CuRhScSi₂ in No. 119, neutral Si antisite on the Cu site (Si_Cu), 25-atom cell, from the pure elements by r2SCAN meta-GGA => formation energy E_f 0.33 eV
SnLa₄PTe₂ in No. 10, neutral P antisite on the Te site (P_Te) (site 2 of 2), 32-atom cell, from the pure elements by HSE06 hybrid DFT (remark: doubtful: it includes the strain energy of another functional's geometry) => formation energy E_f 0.46 eV
Ca6Pd5Ag in Cmmm, neutral Ca vacancy (next to 2 Ag, 6 Ca and 6 Pd), 36-atom cell, from the pure elements by optB88-vdW (remark: doubtful: it includes the strain energy of another functional's geometry) => formation energy E_f 1.82 eV
Pb₄SSe₃ in No. 44, neutral missing Se atom (v_Se) (site 1 of 2), 32-atom cell, from the pure elements by r2SCAN meta-GGA (remark: doubtful: it includes the strain energy of another functional's geometry) => formation energy E_f 2.39 eV